First-principles data

formula & space group & functional & formation energy [eV per atom] \\
\hline
ScYC & No. 10 & AM05 & -0.36 \\